DFT results

Task: estimate the RPBE//rev-vdW-DF2 result for the reaction CCHO* + O* → CCO* + OH* on Ru(10-15) (remark: not checked against measurements).
Answer: reaction energy with each species adsorbed separately 0.34 eV

Q: What does r2SCAN+rVV10 give for the reaction [C6H13S]* + Hf(NMe2)4 → NMe2* + [C6H13S]Hf(NMe2)3 (Hf(NMe2)4 = tetrakis(dimethylamido)hafnium) at a full inhibitor layer of hexanethiol (bound by HexSH + OH* → C6H13S* + H2O; 4.2 per nm²), less one molecule per cell, on amorphous HfO2 surface with an OH density of 6.7 nm⁻² (A = 1.19 nm² per cell) (remark: not checked against measurements; one patch of a glass that a learned potential made; the separated products may be too high)?
A: The reaction energy from the separated reactants to the separated products is 0.06 eV.